Calculated properties

| Formula | Space group | System | Method | Remark | Result | measured |
|---|---|---|---|---|---|---|
| CuAlTe2 | I-42d | - | DFT-PBEsol | - | gain in phonon thermal conductivity at 300 K when every element is monoisotopic, calculated with PBEsol 2.2 % | - |
| Tm4Pt17Al3 | Pmmm | - | DFT (r2SCAN) | 4f moments left out | net magnetic moment μ 0.0 μB per atom | - |
| Mg2Hg2Zn | P4/m | - | DFT (r2SCAN) | - | net magnetic moment μ 0.0 μB per atom | - |
| tetragonal Ag44O15 | P-42m, no. 111 | wavelength: 555, thickness: 200 | DFT (r2SCAN) | - | smallest principal value of ħω_p 0.35 eV; ratio of the second-largest to the largest principal plasma energy 1; optical reflectance for 555 nm light 12 %; localized surface plasmon resonance quality factor −ε_1/ε_2 at 555 nm 0.00; color coordinate L* 45; a* (CIE 1976 L*a*b*) 17 | - |
| triclinic Na3LuTiO5 | P1, no. 1 | - | hybrid DFT (HSE06) | without LO-TO splitting | highest-frequency Γ mode without LO–TO splitting 650 cm⁻¹ | - |
| AuCu3-type YTl3 | - | - | DFT-PBEsol | - | intrinsic (phonon-limited) resistivity along the easy transport direction at 300 K 16.02 μΩ cm; ratio of the resistivity along the least conductive direction to that along the most conductive 1.00; resistivity due to phonon scattering at 77 K, calculated with Ziman's formula 3.54 μΩ cm; phonon-limited (1/ρ)(dρ/dT) at T = 300 K 0.34 % per K; Drude scattering time τ at 300 K 7.5 fs; ħω_p (PBEsol) 6.40 eV | - |
| rhombohedral MgScAlO4 | R3m, no. 160 | - | DFT (r2SCAN) | - | high-frequency dielectric constant 3.42; minimum optical vibrational frequency 147 cm⁻¹; highest optical phonon frequency for q → 0 including the nonanalytic term 809 cm⁻¹; greatest of the three principal refractive indices 1.88; maximum principal-axis Born charge Z* for Sc 4.18 e | - |
| tetragonal lanthanum copper oxytelluride | P4/nmm, no. 129 | - | hybrid DFT (HSE06) | - | calculated energy gap 2.2 eV | band gap = 2.31 eV (298 K, bulk sample) |